| Compound | Space group | Case | Theory | Calculated smallest valence-to-conduction band gap at the same k-point [eV] |
|---|---|---|---|---|
| Au2SbAsS4 | P1, #1 | (010) in-plane biaxial strain of -3% | HSE06 | 2.247 |